Computed values

Q: What does TASK give for dihafnium sulfide (Hf2S) (P63/mmc)?
A: The density of states within about 0.2 eV of the Fermi level is 0.333 states/eV per atom.

Task: estimate the PBEsol result for a neutral Va_Co center (site 1 of 4) in Co8HfMg3 (P3m1) (supercell size: 36 atoms).
Answer: density of states within about 0.4 eV of the Fermi level 1.144 states/eV per atom, spin polarisation near the Fermi level -44.74 %, net spin moment of the cell 25.16 μB and largest spin moment on one atom 1.316 μB

Q: What does PET-OMat-S (machine-learned potential) give for SnPb2S3 (Imm2)?
A: The volume is 26.6 Å³ per atom.

Task: estimate the r2SCAN+rVV10 result for Al4Ni2Co(0001) surface (R-3m) (12.9 Å thick).
Answer: surface energy 1.94 J/m²